First-principles data

formula & symmetry & case & theory & remark & result \\
\hline
RbLiPdF6 & P312 & neutral H interstitial defect (H_{i}), simulation box of 27 atoms & optB86b-vdW & - & net spin moment of the cell 1 μB; largest spin moment on one atom 0.646 μB \\
Pb4SSe2Te & R3m & neutral Se-on-Te antisite (SeTe), 32-atom cell, μi = μi(pure element) & SevenNet-0 (machine-learned potential) & - & defect formation energy -0.24 eV \\
Mg2SiO4 & P-3m1 & Ta-on-Mg substitution (TaMg) (site 1 of 2), 1 in every 8 substituted & HSE & doubtful: two programs disagree under PBEsol & largest spin moment on one atom 1.615 μB \\
ScPdNiGa & F-43m & Ti-on-Sc substitution (TiSc), 1 in every 8 substituted & WC & - & density of states within about 0.4 eV of the Fermi level 0.611 states/eV per atom \\
Ti3TaMo8 & Immm & Pb substituting for Mo (next to 9 Mo, 2 Ta and 3 Ti), 1 in 24 & GGA-PBEsol & - & density of states within about 0.4 eV of the Fermi level 0.750 states/eV per atom \\
Ti4AlGeN2 & P-6m2 & (11-20)-oriented surface, film thickness 7.4 Å & HISS & - & work function 3.36 eV \\
Hf2AlSi2 & Immm & (100)-oriented surface, film thickness 5.7 Å & HISS & doubtful: it includes the strain energy of another functional's geometry & surface energy 2.04 J/m2 \\
SrCu2Sn2 & P-1 & - & optB86b-vdW & - & density of states within about 0.4 eV of the Fermi level 0.393 states/eV per atom \\